At the PBEsol level, Pd2Se3(0001) surface (R-3c) (10.9 Å thin film) shows a D(E) averaged from about 0.4 eV below to about 0.4 eV above EF of 0.501 states/eV per atom.
According to PBEsol, CoFe2(110) surface (I4/mmm) (5.9 Å thin film) has an E_surf of 2.79 J m-2.
According to MACE-MPA-0 (machine-learned potential), WIr3ZrHf (R3m) has a volume per atom of 17.2 Å3/atom.
According to PBEsol, a neutral vacancy on the Sb sublattice (V_{Sb}) in Ga4P3Sb (I-42m) (32 atoms per supercell) (remark: doubtful) has a total magnetic moment per cell of 0.907 μB.
At the PET-OMat-S (machine-learned potential) level, Ti5NbAl6 (Immm) (remark: without LO-TO splitting) shows a highest optical phonon frequency at Γ of 316 cm⁻¹.
According to r2SCAN, neutral interstitial La (La_{i}) in Ir3AgLa2Ge4 (C222) (30 atoms per supercell) has a D(E) averaged from about 0.4 eV below to about 0.4 eV above EF of 0.516 states/eV per atom.
According to HSE12s+SOC, BiSnIn3(100) surface (C2/m) (11.4 Å thin film) has a work function of 4.02 eV.
At the PBEsol level, V(0001) surface (Im-3m) (10.6 Å thin film) shows a D(E) averaged from about 0.2 eV below to about 0.2 eV above EF of 1.539 states/eV per atom.
At the PBEsol level, a neutral H interstitial in Ca4BiTe2I (I4/mmm) (32-atom cell) shows a computed occupied-unoccupied gap of 0.000 eV.
At the r2SCAN level, Cs2I3Br (Cm) (remark: doubtful: the cell and its end members may not have kept one structure) shows a ΔH_mix relative to CsBr2 (C2/m) and CsI2 (C2/m) of -20.31 meV atom⁻¹.
At the r2SCAN level, Ge-site Cr (Cr_{Ge}) in stannite ZnCu2GeSe4 (1 in every 4 substituted) shows a total magnetic moment per cell of 2 μB and a maximum local spin moment of 2.761 μB.
At the r2SCAN level, Sr5As3 (P63/mcm) shows a lattice parameter along the a axis of 9.015 Å and a unit-cell parameter c of 7.288 Å.